Computed values

TiN(111), with a full layer of F in the places of the next N, recoil ejection of N from the surface, kick along the outward normal to the N atom, which has 6 N-Ti bonds to the surface and lies 2.45 Å below the highest atom, 0.93 nm² cell at 0 K, one trajectory after a recoil of 17.59 eV by r2SCAN molecular dynamics => N kinetic energy perpendicular to the surface at 3.53 fs 15.54 eV, N kinetic energy perpendicular to the surface at 7.41 fs 12.18 eV, N kinetic energy perpendicular to the surface at 11.01 fs 10.19 eV, N kinetic energy perpendicular to the surface at 15.86 fs 7.36 eV, N kinetic energy perpendicular to the surface at 21.78 fs 4.56 eV, N kinetic energy perpendicular to the surface at 27.89 fs 3.14 eV
initially clean Mo(100) with 10.1 N atoms added per nm², recoil ejection of N from the surface, single trajectory, topmost N bonded to 5 Mo atoms of the slab and given 7.976 eV of kinetic energy along the outward normal, 0.79 nm² supercell, T = 0 K by r2SCAN molecular dynamics => N kinetic energy perpendicular to the surface at 5.26 fs 6.84 eV, N kinetic energy perpendicular to the surface at 11.23 fs 4.67 eV, N kinetic energy perpendicular to the surface at 17.38 fs 2.75 eV, N kinetic energy perpendicular to the surface at 27.39 fs 1.28 eV, N kinetic energy perpendicular to the surface at 43.31 fs 0.58 eV, N kinetic energy perpendicular to the surface at 62.54 fs 0.29 eV